Computed values

At the r2SCAN+rVV10 level, a Mo atom (bonded to 5 Cl, and to 3 Rh of the surface) of intact adsorbed MoCl5 on clean Rh(111) (coverage 1.01 per nm²) (remark: includes a rearrangement of the slab) shows a shortest Mo-Cl bond distance of 2.33 angstrom, a longest Mo-Cl bond distance of 2.59 angstrom, a shortest Mo–Rh bond length to the surface of 2.42 angstrom, a largest Mo(adsorbate)–Rh(surface) bond distance of 2.84 angstrom and a height above the topmost non-hydrogen atom of the adsorbate-free surface of 2.2 angstrom.